Simulation summary

- Ba3ScTi2O8 (P-3m1): r2SCAN+U plasma frequency 1.26 eV, root mean square (RMS) electron velocity on the Fermi surface 2.03 ×10⁵ m/s, resistivity–mean free path product (ρλ) 65.8 ×10⁻¹⁶ Ω m², lowest plasma frequency ω_p 0.82 eV, Drude plasma energy (maximum over directions) 1.44 eV, best-axis ρλ 50.4 ×10⁻¹⁶ Ω m²
- Fe3Ni4Zn (Pmmm, orthorhombic): r2SCAN meta-GGA plasma frequency 5.60 eV, root mean square (RMS) electron velocity on the Fermi surface 5.04 ×10⁵ m/s, resistivity–mean free path product (ρλ) 10.3 ×10⁻¹⁶ Ω m², lowest plasma frequency ω_p 5.07 eV, Drude plasma energy (maximum over directions) 6.29 eV, best-axis ρλ 7.25 ×10⁻¹⁶ Ω m²
- V5Mn6Al (Immm, orthorhombic): r2SCAN meta-GGA plasma frequency 3.26 eV, root mean square (RMS) electron velocity on the Fermi surface 3.38 ×10⁵ m/s, resistivity–mean free path product (ρλ) 17.7 ×10⁻¹⁶ Ω m², lowest plasma frequency ω_p 2.79 eV, Drude plasma energy (maximum over directions) 3.48 eV, best-axis ρλ 16.2 ×10⁻¹⁶ Ω m²
- Ca2LaSe3 (Immm): r2SCAN+rVV10 plasma frequency 3.40 eV, root mean square (RMS) electron velocity on the Fermi surface 5.95 ×10⁵ m/s, resistivity–mean free path product (ρλ) 26.1 ×10⁻¹⁶ Ω m², lowest plasma frequency ω_p 3.27 eV, Drude plasma energy (maximum over directions) 3.54 eV, best-axis ρλ 25.4 ×10⁻¹⁶ Ω m²
- NbZnGa2 (I-4m2, tetragonal): r2SCAN meta-GGA plasma frequency 4.41 eV, root mean square (RMS) electron velocity on the Fermi surface 6.17 ×10⁵ m/s, resistivity–mean free path product (ρλ) 16.1 ×10⁻¹⁶ Ω m², lowest plasma frequency ω_p 4.32 eV, Drude plasma energy (maximum over directions) 4.59 eV, best-axis ρλ 15.2 ×10⁻¹⁶ Ω m²
- Pd7AuAs2 (I4/mmm, tetragonal): r2SCAN meta-GGA plasma frequency 4.64 eV, root mean square (RMS) electron velocity on the Fermi surface 5.11 ×10⁵ m/s, resistivity–mean free path product (ρλ) 13.8 ×10⁻¹⁶ Ω m², lowest plasma frequency ω_p 4.43 eV, Drude plasma energy (maximum over directions) 5.02 eV, best-axis ρλ 12.3 ×10⁻¹⁶ Ω m²
- Hf2Co2Ir2GaAl (P-4m2, tetragonal): r2SCAN meta-GGA plasma frequency 3.46 eV, root mean square (RMS) electron velocity on the Fermi surface 4.97 ×10⁵ m/s, resistivity–mean free path product (ρλ) 21.5 ×10⁻¹⁶ Ω m², lowest plasma frequency ω_p 3.34 eV, Drude plasma energy (maximum over directions) 3.52 eV, best-axis ρλ 21.1 ×10⁻¹⁶ Ω m²
- NaLi3Pa2S6 (C2/m, monoclinic): r2SCAN meta-GGA plasma frequency 0.32 eV, root mean square (RMS) electron velocity on the Fermi surface 0.84 ×10⁵ m/s, resistivity–mean free path product (ρλ) 515 ×10⁻¹⁶ Ω m², lowest plasma frequency ω_p 0.10 eV, Drude plasma energy (maximum over directions) 0.50 eV, best-axis ρλ 231 ×10⁻¹⁶ Ω m²